Task: estimate the a collision-limit estimate on PBE0-D3(BJ) result for the gas-phase reaction InBr3(OMe2) → InBr3 + Me2O (remark: not checked against measurements).
Answer: log10 of an upper bound on the high-pressure rate constant in s⁻¹ at 200 °C 8.4, log10 of an upper bound on the high-pressure rate constant in s⁻¹ at 300 °C 10.1 and log10 of an upper bound on the high-pressure rate constant in s⁻¹ at 400 °C 11.2

Task: estimate the r²SCAN+rVV10 result for the reaction AlMe2(OiPr) → AlC4H10O* + CH3* (AlMe2(OiPr) = isopropoxodimethylaluminium) on amorphous SiO2 with 4.1 OH per nm² (1.45 nm² cell) (remark: one patch of a glass that a learned potential made; the slab has a lower form).
Answer: dTS(C–Si) of the bond formed in the reaction 2.14 Å, Si–O separation at the saddle point for the bond that breaks 1.87 Å and minimum possible magnitude of the transition state's imaginary frequency 137 cm-1

Task: estimate the PBEsol on HSE06 geometries result for Al incorporated on the Hf sublattice complexed with a vacancy on the O sublattice (Al_Hf–V_O) in monoclinic HfO2 in #14 (charge 0, spin 1/2, on the O site with 3 Hf at a mean 2.08 Å, about C1 symmetry, nucleus: O with 1 Al at 1.84 Å and 2 Hf at 2.04 to 2.14 Å, 4.02 Å from the atom with the most spin).
Answer: ¹⁷O hyperfine coupling (Axx + Ayy + Azz)/3 -12.5 MHz, ¹⁷O axial hyperfine parameter b with A∥ = a + 2b -1.25 MHz, ¹⁷O NQCC -1.24 MHz and ∫(ρ↑ − ρ↓) dV over the atom's Voronoi cell 0.026 electrons

Q: What does DFT (r2SCAN) give for an O vacancy near the interface of orthorhombic Hf0.5Zr0.5O2(100) on amorphous Al2O3 (0.0 Å into the amorphous Al2O3 from interface 1, total charge 0, reaction: among the atoms of the O vacancy + H2, a step that breaks Al-H and Al-H and forms Zr-H and Hf-H) (remark: one path at one site in one model; a more direct path may be much lower; a higher saddle may be missing; more than one step, with one saddle converged; not checked against measurements)?
A: The forward barrier height is 1.07 eV.

Task: estimate the ωB97X-D3(BJ) result for gaseous SiCl2(SMe2) (name: dichloro(dimethyl sulfide)silicon).
Answer: center-to-ligand Si-Cl separation 2.129 Å, distance between Si and S 2.412 Å, θ(Cl–Si–Cl) 100 degrees, smallest angle subtended at silicon by its chlorine and sulfur neighbours 89 degrees and maximum Cl-Si-S angle 93 degrees

Task: estimate the DFT (PBEsol) result for the step along [-111] on the (211) surface of Mo in Im-3m (unreconstructed, one layer high, from the vicinal (312) surface with terraces 6.6 Å wide, for the Mo atom with 10 neighbours within 3.25 Å).
Answer: displacement Δz from the ideal bulk site along the outward normal of the vicinal surface -0.09 Å, mean bond strain with respect to the bulk crystal -1.7 % and mean energy of the filled d states (EF set to zero) -2.38 eV

Task: estimate the LC-ωPBE-D3(BJ)/SMD//B3LYP-D4 result for the hydrolytic cleavage of Si–H by liquid water in the Si(GeH3)(OH)2–H cluster representing SiGe (3 further explicit waters, in pure water, associative path) (remark: this method missed its lab check; the change with temperature is unreliable).
Answer: log10 of the Eyring rate constant per bond (s⁻¹) in pure water at 80 °C -3.5 and log10 of the Eyring rate constant per bond (s⁻¹) in pure water at 160 °C -2.1

Q: What does hybrid DFT (HSE06) give for hcp Cd (r2SCAN structure)?
A: The ρλ along the a axis at constant λ is 12.4 ×10⁻¹⁶ Ω m², the product of bulk resistivity and electron mean free path for current along c, with constant mean free path is 12.1 ×10⁻¹⁶ Ω m² and the resistivity times electron mean free path (same λ for all states, from the directional mean of the conductivity) is 12.3 ×10⁻¹⁶ Ω m².

Task: estimate the ωB97X-D3(BJ) result for gaseous RuH2(cymene) (cymene: p-cymene).
Answer: electric dipole moment 3.39 D

Task: estimate the PBEsol on HSE06 geometries result for B incorporated on the Ge sublattice complexed with a vacancy on the Si sublattice (B_Ge–V_Si) in zinc blende Si0.5Ge0.5 (an ordered alloy, charge -1, spin 1, about C3v symmetry, nucleus: Si with 4 Ge at 2.40 to 2.41 Å, 6.2 Å from the atom with the most spin, mean of 6 alike) (remark: the ground state is unsure; the isotropic part lacks core polarization).
Answer: Si-29 contact hyperfine constant -5.48 MHz and silicon-29 dipolar hyperfine coupling constant (A∥ − A_iso)/2 -1.14 MHz

Q: What does r²SCAN with semicore states give for an O atom (bonded to 1 In, 1 Ga and 2 Zn at 1.82 to 2.17 Å) in amorphous 2:1:2 indium-gallium-zinc oxide (defect-free, quenched sample 1) (remark: such values missed their lab check; a learned potential made the glass)?
A: The ¹⁷O quadrupole coupling C_Q (eQV_zz/h) is -1.82 MHz.

Task: estimate the DFT (r2SCAN) result for an O atom (bonded to 1 Ga and 2 Zn at 1.85 to 1.95 Å) in low-density amorphous InGaZnO4 (4.75 g/cm³) (defect-free, quenched sample 8) (remark: such values missed their lab check; a learned potential made the glass).
Answer: ¹⁷O quadrupole coupling C_Q (eQV_zz/h) 4.67 MHz and electric field gradient asymmetry parameter 0.39

Q: What does r²SCAN+rVV10//rev-vdW-DF2 give for C2H4* on Si-terminated Mo3Si(110) (remark: the same calculation in rev-vdW-DF2 missed its lab check on binding energies)?
A: The G_ads (harmonic), 10 Pa, 200 °C is 0.35 eV, the G_ads (harmonic), 10 Pa, 300 °C is 0.59 eV and the G_ads (harmonic), 10 Pa, 400 °C is 0.84 eV.

Q: What does B2GP-PLYP-D3(BJ)//ωB97X-D3(BJ) give for gaseous V(vinyl)Cl3 (name: trichloro(vinyl)vanadium) (remark: not checked against measurements; spin-contaminated)?
A: The vertical detachment energy of the anion is 3.83 eV.

Q: What does hybrid DFT (HSE06) give for an O vacancy near the interface of HfO2/SiO2 on Si0.75Ge0.25(001) strained to Si (0.3 Å into the Si0.75Ge0.25 from interface 1, the upper (001) face of Si0.75Ge0.25 against SiO2, total charge +1, reaction: Si-H-Si → Si-Si + H on a nearby anion) (remark: one path at one site in one model; the products have a lower arrangement; not checked against measurements)?
A: The reverse energy barrier is 1.44 eV and the reaction energy (negative = exothermic) is 0.76 eV.

Q: What does transition-state theory on rev-vdW-DF2//r²SCAN+rVV10 (no better than guessing on published processes) give for the initial uptake of Mo(CO)6 after the inhibitor pyrrole (100 Pa; a full layer wherever it stays) on bare W(110) versus amorphous Si3N4 with 4.3 NH2 and 4.3 NH per nm² (precursor at 10 Pa) (remark: this method missed its lab check on sticking probabilities; first steps on ideal surfaces, not a film's selectivity; one patch of a glass that a learned potential made; the slab has a lower form; this approach missed its lab check on selectivity; uptake on Si3N4 is rough; uptake on W(110) is rough)?
A: The log10 of the ratio of the uptake rate on W(110) to that on Si3N4 at 150 °C is -7.7, the log10 of the ratio of the uptake rate on W(110) to that on Si3N4 at 250 °C is -6.7 and the log10 of the ratio of the uptake rate on W(110) to that on Si3N4 at 350 °C is -6.0.

Q: What does LDA on r²SCAN+rVV10 geometries give for a (0001)-cut slab of B4 (wurtzite, P63mc) ZnO with 2 cationic layers and vacuum on both sides (2×2 cell, with 2 × (F⁻ added on the positive face and H⁺ added on the negative face) per 36 Å² cell) (remark: not checked against measurements)?
A: The surface energy per unit area (mean of both faces, relative to the crystal and free HF at 0 K) is 0.3 J m⁻² and the energy with respect to bulk wurtzite (P63mc) and gas-phase HF at 0 K is 191.5 meV per cation.

Q: What does ωB97M-V//ωB97X-D3(BJ) give for [Re(OH)]⁺ → [OH]⁺ + Re (gas phase) (remark: not checked against measurements; includes a large, rough spin-orbit shift)?
A: The ΔE_diss(0 K) is 8.58 eV.

Q: What does r²SCAN+rVV10 give for H-adsorbed Ru(0001) (θ = 7.9 H/nm², initially adsorbate-free surface) (0.76 nm² cell) (remark: this method missed its lab check on level shifts)?
A: The electron work function is 5.12 eV and the work function change relative to the unmodified surface is 0.05 eV.

Task: estimate the r²SCAN+rVV10 result for wurtzite ZnO with 8.33% Li and 8.33% Al on the cation sublattice (stress-free, one quasi-random Zn40Li4Al4O48 cell).
Answer: Q_Bader(Zn), mean 1.29 e, Q_Bader(Li), mean 0.89 e, Q_Bader(Al), mean 2.56 e and Q_Bader(O), mean -1.36 e

Q: What does DFT (PBEsol) give for (20-25)[1-210] STGB in hcp Os (remark: not checked against measurements; a lower structure may exist; the cut leaves faces that lie above the crystal's plain ones; may depend on the cell's size)?
A: The work of separation, W_sep is 6.60 J m⁻².

Q: What does r²SCAN+rVV10 on rescaled r²SCAN geometries give for Cl in an interstitial position (Cl_i) in Al1 Ir1 in #221 (under 1 bar of Cl2, if no compound forms) (remark: not checked against measurements; the real crystal is probably full of vacancies, unlike this ideal one; the small cell strains the interstitial, raising its energy)?
A: The log10 of the equilibrium concentration of dissolved Cl in atoms per host atom at 100 °C is -118.7, the log10 of the equilibrium concentration of dissolved Cl in atoms per host atom at 400 °C is -67.8 and the log10 of the equilibrium concentration of dissolved Cl in atoms per host atom at 800 °C is -44.1.

Q: What does r²SCAN+rVV10//rev-vdW-DF2 give for CH3O-covered Rh(211) (1.07 nm² cell) (remark: the slab's lower magnetic state isn't used)?
A: The mean energy of formation per adspecies at a surface density of 0.9 nm⁻², relative to CH4(g), H2O(g) and H2(g) is 0.38 eV, the mean energy of formation per adspecies at a surface density of 3.7 nm⁻², relative to CH4(g), H2O(g) and H2(g) is 0.50 eV, the mean energy of formation per adspecies at a surface density of 5.6 nm⁻², relative to CH4(g), H2O(g) and H2(g) is 0.66 eV, the mean energy of formation per adspecies at a surface density of 7.5 nm⁻², relative to CH4(g), H2O(g) and H2(g) is 0.77 eV, the mean energy of formation per adspecies at a surface density of 8.4 nm⁻², relative to CH4(g), H2O(g) and H2(g) is 0.85 eV and the mean energy of formation per adspecies at a surface density of 9.4 nm⁻², relative to CH4(g), H2O(g) and H2(g) is 0.96 eV.

Task: estimate the scalar-relativistic LDA result for the Mn–Te pair (neutral atoms, isolated) (lowest electronic state found, relative to the separate atoms) (remark: not checked against measurements).
Answer: potential energy of interaction with the atoms 0.7 Å apart 630.6 eV, potential energy of interaction with the atoms 0.8 Å apart 390.9 eV, potential energy of interaction with the atoms 0.9 Å apart 251.5 eV, potential energy of interaction with the atoms 1 Å apart 162.6 eV, potential energy of interaction with the atoms 1.1 Å apart 103.8 eV and potential energy of interaction with the atoms 1.2 Å apart 66.54 eV